First-principles data

MnP-type palladium monogermanide (Pnma) / DFT-r2SCAN / average DOS within approximately ±0.4 eV of the Fermi level 0.269 states/eV per atom
BaSrPtZn (R3m), neutral Sr_Pt, 28 atoms per supercell / DFT (LDA) / average DOS within approximately ±0.4 eV of the Fermi level 0.684 states/eV per atom
Nb3B2 (P4/mbm), Ga_B, sublattice concentration 1/12 / AM05 / average DOS within approximately ±0.4 eV of the Fermi level 0.337 states/eV per atom
SrLaGa2 (P-1) / HISS / average DOS within approximately ±0.4 eV of the Fermi level 0.519 states/eV per atom
AgCu2Al5 (Cm) / DFT-r2SCAN / average DOS within approximately ±0.4 eV of the Fermi level 0.268 states/eV per atom
Ge4Si3C (Cm) / DFT-PBEsol / average DOS within approximately ±0.4 eV of the Fermi level 0.093 states/eV per atom
Ag3Al5 (P3m1), Zn_Al (site 6 of 10), 10% Zn doping / WC / average DOS within approximately ±0.4 eV of the Fermi level 0.349 states/eV per atom
Ta6Ru7 (R-3m), neutral Va_Ru (6-fold site), 52 atoms per supercell / DFT-r2SCAN / average DOS within approximately ±0.4 eV of the Fermi level 1.066 states/eV per atom
TiCo6Al5 (Cmmm) / SOGGA / average DOS within approximately ±0.4 eV of the Fermi level 0.611 states/eV per atom
B2 CoAl (Pm-3m), Fe substituting for Al, 1 in 16 / MS-PBEl / average DOS within approximately ±0.4 eV of the Fermi level 0.383 states/eV per atom / spin polarization near E_F 43.33 % / net magnetic moment of the simulation cell (spin only) 6.513 μ_B / maximum site-projected spin moment 2.944 μ_B
Ti4MoCo3 (P4/mmm), Hf_Ti (next to 4 Co, 4 Mo and 6 Ti), sublattice concentration 1/16 / r2SCAN+rVV10 / average DOS within approximately ±0.4 eV of the Fermi level 0.947 states/eV per atom
1T-titanium diselenide, Re_Ti, 25% Re doping / HLE17 / average DOS within approximately ±0.4 eV of the Fermi level 0.608 states/eV per atom
HfAgZn14 (Amm2), neutral Va_Zn (next to 2 Ag, 2 Hf and 7 Zn), 32 atoms per supercell / optB88-vdW / average DOS within approximately ±0.4 eV of the Fermi level 0.289 states/eV per atom
TiTa2Mo6 (P-31m) / TM / average DOS within approximately ±0.4 eV of the Fermi level 0.700 states/eV per atom
Fe3CoPd2Ni6 (Pm) / HSEsol / average DOS within approximately ±0.4 eV of the Fermi level 0.232 states/eV per atom / spin polarization near E_F -15.59 % / maximum site-projected spin moment 3.553 μ_B
Zr4InC2Se (P-6m2), neutral Va_Zr (site 2 of 2), 32 atoms per supercell / DFT (LDA) / average DOS within approximately ±0.4 eV of the Fermi level 0.394 states/eV per atom
Hf3Zr4N7 (C2/m) / r2SCAN+SOC / average DOS within approximately ±0.4 eV of the Fermi level 0.313 states/eV per atom
Zr6FeAl2 (P-62m), neutral Al_Zr (14-fold site), 27 atoms per supercell / HSE12s / average DOS within approximately ±0.4 eV of the Fermi level 0.781 states/eV per atom
VInO3 (R3c) / AM05 / average DOS within approximately ±0.4 eV of the Fermi level 0.546 states/eV per atom / spin polarization near E_F 98.25 % / maximum site-projected spin moment 1.823 μ_B
ZrNbMoIr (F-43m), neutral Nb-on-Zr antisite, 32-atom cell / DFT-r2SCAN / average DOS within approximately ±0.4 eV of the Fermi level 0.506 states/eV per atom
Ta2MoCo8Ni (P3m1), neutral Va_Co (next to 6 Co, 2 Mo, 1 Ni and 3 Ta), 36 atoms per supercell / DFT-HSE06 (remark: doubtful: the cells may be in different spin or electronic states, so their differences needn't come from the stated change) / average DOS within approximately ±0.4 eV of the Fermi level 0.447 states/eV per atom / spin polarization near E_F 3.72 % / net magnetic moment of the simulation cell (spin only) 38.16 μ_B
Ni4AuS8 (F-43m), neutral Au-on-Ni antisite, 26-atom cell / DFT-HSE06 / average DOS within approximately ±0.4 eV of the Fermi level 0.407 states/eV per atom
ScAuGa (P-62m) / vdW-DF-C09 / average DOS within approximately ±0.4 eV of the Fermi level 0.355 states/eV per atom
HfZr2TiN4 (P3m1), Ta_Zr (site 2 of 2), sublattice concentration 1/8 / DFT-r2SCAN / average DOS within approximately ±0.4 eV of the Fermi level 0.296 states/eV per atom